DFT results

At the r²SCAN+rVV10 level, C14H14N2Na2O5 in No. 7 shows a shortest interlayer contact of 2.23 angstrom. According to r²SCAN+rVV10 with HSE06 band edges, an Al vacancy (V_Al) in AlAs3In2 in No. 119 has a charge-state transition level (-2/+1) referenced to the VBM of 0.66 eV, a charge-state transition level (-2/+1) under the CBM of 0.47 eV, a charge-state transition level (-3/-2) referenced to the VBM of 0.78 eV and a charge-state transition level (-3/-2) under the CBM of 0.34 eV. According to HSE06, the Ba3BiIrO9Ru (110) surface in No. 9 (outermost layer a half layer of Ba2Bi2, subsurface O and 2 O, from the bulk band edges) has a valence band maximum below the vacuum level of 3.8 eV. According to r2SCAN, the (001) surface of Ca2Pd2Sb in C2/c (ending in half a plane of Sb over Ca) has an E_vac − E_F of 3.4 eV.